Calculated properties

When the reaction Hf(NMe2)4 → C8H23HfN4* + H* (by C-H scission; Hf(NMe2)4 = tetrakis(dimethylamido)hafnium) at a full inhibitor layer of acetic acid (bound by AcOH → C2H3O2* + ½ H2; 7.4 per nm²) on W (110), bare (supercell area of 1.48 nm²) is calculated with r2SCAN+rVV10 (remark: the inhibitors move aside, over an unknown barrier), the transition-state C–H distance (reacting atoms) is 1.61 angstrom, the transition-state H–W distance (reacting atoms) is 1.92 angstrom and the transition-state C–W distance (reacting atoms) is 3.15 angstrom.